{"compound": "baddeleyite (ZrO₂)", "system": "N substitutional on O adjacent to a N substitutional on O, charge +1, spin 1/2, on the O site with 3 Zr at a mean 2.09 Å and the O site with 3 Zr at a mean 2.09 Å, about C1 symmetry, nucleus: Zr with 6 O at 2.04 to 2.30 Å and 1 N at 2.22 Å, 3.07 Å from the atom with the most spin", "method": "PBEsol on HSE06 geometries", "remark": "the isotropic part lacks core polarization", "axial ⁹¹Zr hyperfine coupling b (A∥ = a + 2b) [MHz]": -7.92}
{"compound": "CH₃C(CH₃)CH₃(ads) → CH₃C(CH₂)CH₃(ads) + H(ads) on RuAl(110) with mixed Al/Ru termination", "method": "RPBE//rev-vdW-DF2", "remark": "not checked against measurements", "reaction energy (each species adsorbed separately) [eV]": -0.79}
{"compound": "AlMe2(OiPr) adsorbed on bare GaN(10-10)", "system": "coverage 1.01 per nm², reacted: split into AlC4H10O (on Ga and N) and CH3 (on Ga), 1 Al-C bond opened", "method": "r2SCAN+rVV10", "remark": "not checked against measurements; counts from the monomer, though the vapour can be largely dimers; other products may be lower", "reactive adsorption energy from the gas (negative if exothermic) [eV]": -4.11}
{"compound": "VN", "space_group": "P6̄m2, hexagonal", "system": "solute Be atoms, rich limits set by the pure elements or spontaneous vacancies, ignoring other compounds", "method": "PBEsol on r2SCAN geometries", "remark": "not checked against measurements; a structure wasn't relaxed in its final electronic state", "equilibrium activation energy of diffusion as an interstitial, from its most stable site (V-rich) [eV]": 5.11, "equilibrium activation energy of diffusion as an interstitial, from its most stable site (N-rich) [eV]": 6.23}
{"compound": "gas-phase dissociation ScH(tBu)2 → ScH(tBu) + tBu", "method": "ωB97M-V//ωB97X-D3(BJ)", "remark": "not checked against measurements", "bond dissociation energy at 0 K [eV]": 2.60}
{"compound": "OH/NH-terminated β-Si₃N₄(0001) (6.0 OH/nm², 6.0 NH/nm²)", "system": "etch step (*N)2(*NH)Si(OH) + HF(g) + NH3(g) → (*N)2(*NH)SiF + H2O(g) + NH3(g) (HF replacing OH, with NH3 as the proton's relay), 1.50 nm² cell", "method": "r2SCAN+rVV10", "remark": "not checked against measurements; the surface is metastable, as it has a lower form", "reaction energy (from the separated reactants to the separated products) [eV]": -0.33, "reaction energy (from the separated reactants to the adsorbed products, before desorption) [eV]": -1.45, "desorption energy of both gaseous products [eV]": 1.13}
{"compound": "reaction Rh(hfac)(CO)2* + O* → Rh(hfac)(CO)* + CO2* on Rh(211) precovered with 5.6 O per nm²", "system": "1.78 nm² cell, hfac: hexafluoroacetylacetonate", "method": "rev-vdW-DF2", "remark": "this method missed its lab check on clean surfaces' barriers; the barrier may be too high, as the path starts above the reactants' lowest state; the clean surface's value is doubtful; the barrier may be too low, as DFT didn't follow the whole path; it binds differently on the clean surface; the clean surface's cell may differ in width", "energy of the transition state less that on the clean surface, both relative to the gas [eV]": 2.64}
{"compound": "NbP", "space_group": "I41md", "system": "free-standing 1.21 nm diameter [100] nanowire, 24 atoms per repeat, as Nb12P12, 300 K, current along the wire", "method": "DFT-r2SCAN", "remark": "not checked against measurements; magnetic here, unlike the bulk, perhaps spuriously; functionals differ widely on its moments; another spin state competes", "ballistic conductance [G₀]": 5.00, "ballistic conductance per cross-sectional area [×10¹⁵ S/m²]": 0.336, "ratio to the bulk's ballistic conductance per area": 5.57, "ratio to the bulk's conductivity (at the same constant relaxation time)": 3.16, "share of the ballistic conductance in the better-conducting spin channel [%]": 59}
{"compound": "a 2-atom Ru cluster on bare GaAs(110)", "system": "lowest form found, including any reaction with the surface", "method": "DFT-PBEsol", "remark": "the same calculation in r2SCAN+rVV10 missed its lab check; an atom lies within the surface; it reacts with the surface, and a lower structure may well be missing", "binding energy per atom against isolated adatoms (positive if bound) [eV]": 0.75, "energy per atom relative to the bulk metal [eV]": 1.29}
{"compound": "c-BN", "system": "C substitutional on B, net spin 0 μB at charge +1 and 1 μB at charge 0", "method": "r2SCAN + one-dimensional multiphonon theory with HSE06 coupling", "remark": "one charge is never the lowest (negative U); from an extrapolated curve; other routes probably dominate; such values missed their lab check badly, and real capture can be far faster", "direct multiphonon capture cross-section at 300 K (electron capture at charge +1) [cm²]": 7.6e-17}
{"compound": "LiF", "space_group": "Fm3̄m, cubic", "system": "brittle cleavage parallel to the (211) crystallographic plane, cut between atomic planes 0.81 Å apart, with Li and F outermost on both sides", "method": "r2SCAN+rVV10 on r2SCAN geometries", "remark": "not checked against measurements; the clean faces are a reconstruction, which may need heat to form", "relaxed work of separation (both faces together, in the 1×1 cell) [J/m²]": 2.35}
{"compound": "product complex of the gas-phase ligand exchange Co(Me-amd)2 + Zn(C2H5)2 → Co(Me-amd)(C2H5) + Zn(Me-amd)(C2H5)", "system": "quartet; Me-amd: N,N'-dimethylacetamidinate", "method": "ωB97X-D3(BJ)", "Zn-N distance (bond that the reaction forms) [Å]": 2.04, "Zn-N Mayer bond order (bond that the reaction forms)": 0.67}